Calculated properties

| Compound | Symmetry | Method | Energy above the hull (EAH) [meV per atom] | Crystal binding energy relative to isolated atoms [eV/atom] | Crystal density [g/cm^3] | SOC-corrected formation energy [eV/atom] |
|---|---|---|---|---|---|---|
| Cd4Te3O11(TeO3) | P-1 | r2SCAN | 0.0 | 3.64 | 6.59 | -1.211 |